First-principles data

## double perovskite Ba2CdWO6
GW (G₀W₀@PBEsol) results
calculated energy gap: 4.64 eV